Calculated properties

Cs2SeF2Cl4 (I4/mmm, No. 139), under uniaxial strain of +2.25% in the [110] direction | r2SCAN | lowest optical phonon at the zone centre (negative if imaginary): -29.30 cm⁻¹ | mean electronic relative permittivity: 2.848 | long-wavelength refractive index (mean over directions): 1.688